Task: estimate the vdW-DF-cx result for a TiTaSb(001) slab in I4/mmm, no. 139 (14.3 Å thick film) (remark: doubtful: it includes the strain energy of another functional's geometry).
Answer: γ_surf 1.02 J m-2

Task: estimate the PBEsol+DMFT result for ZrFe4Al8 in C2/m, no. 12.
Answer: largest screened d-shell local moment in the paramagnetic phase 0.950 μ_B and largest instantaneous d-shell magnetic moment 1.894 μ_B